Calculated properties

Q: What does the Wannier-Mott model (on r2SCAN's masses and permittivity) give for IrSbS (space group Pca21)?
A: The excitonic binding energy E_B from the Mott–Wannier model is 0.062 eV and the Wannier-Mott exciton radius is 8.1 angstrom.

Q: What does the Wannier-Mott model (on r2SCAN's masses and permittivity) give for Nd(OH)2F (space group P21/m)?
A: The excitonic binding energy E_B from the Mott–Wannier model is 0.752 eV and the Wannier-Mott exciton radius is 3.3 angstrom.

Q: What does the Wannier-Mott model (on r2SCAN's masses and permittivity) give for RbSmSe4 (space group P4/nbm)?
A: The excitonic binding energy E_B from the Mott–Wannier model is 0.101 eV and the Wannier-Mott exciton radius is 11.6 angstrom.

Task: estimate the the Wannier-Mott model (on r2SCAN's masses and permittivity) result for RbPrTe4 (space group P4/nbm).
Answer: excitonic binding energy E_B from the Mott–Wannier model 0.062 eV and Wannier-Mott exciton radius 14.7 angstrom